DFT results

Ca4RhPd in C2/c by DFT (r2SCAN) => colour parameter L* 77, color coordinate a* -1, color parameter b* 10, colour coordinate C* (CIELAB) 10
ScMg14Zn in P4/mmm by DFT (r2SCAN) => colour parameter L* 94, color coordinate a* -1, color parameter b* 1, colour coordinate C* (CIELAB) 1